Simulation summary

Formula & Symmetry & Case & Method & Result \\
\hline
Pd$_{3}$Te$_{2}$ & Cmcm, orthorhombic & - & r²SCAN & work of adhesion to MgO(001) by r2SCAN 0.15 J/m²; energy of the interface with MgO(001) by r2SCAN 1.52 J/m²; wetting ratio with MgO(001) by r2SCAN 0.13 \\
Rh3Si4 & Pnma & - & r²SCAN & work of adhesion to MgO(001) by r2SCAN 0.58 J/m²; wetting ratio with MgO(001) by r2SCAN 0.15 \\
SiW & P2$_{1}$3, cubic & partner: MgO(001) & r²SCAN & work of adhesion to MgO(001) by r2SCAN 0.66 J/m² \\
Sc4GaTe3 & P2/c & partner: MgO(001) & r²SCAN & work of adhesion to MgO(001) by r2SCAN 0.44 J/m²; wetting ratio with MgO(001) by r2SCAN 0.39; energy of the interface with MgO(001) by r2SCAN 1.21 J/m² \\